First-principles data

## Ni5Ga2Al (I4/mmm)
DFT (r2SCAN) results
interband ε2 (0.5 eV): 58
interband ε2 (0.75 eV): 37
interband ε2 (1 eV): 49
interband ε2 (1.25 eV): 35
interband ε2 (1.5 eV): 26
interband ε2 (2 eV): 15

## LaY2Ni4In2 (C2/m)
DFT (r2SCAN) results
interband ε2 (3 eV): 11
interband ε2 (5 eV): 6.1